Calculated properties

compound & space group & functional & remark & net magnetic moment [μB per atom] & experiment \\
\hline
epsilon-FeSi & P213 & RPBE & - & 0.00 & FeSi (phase not stated): saturation moment per atom 0.1 μB (5 K, disordered alloy, per Fe atom, magnetisation measurements) \\
Ba2Cu3O4Cl2 & I4/mmm & MS2 & - & 0.09 & - \\
TiOCl & Pmmn & LAK & in its own antiferromagnetic order & 0.00 & - \\
BaFeSi4O10 & P4/ncc & r2SCAN0 & in its own antiferromagnetic order & 0.00 & - \\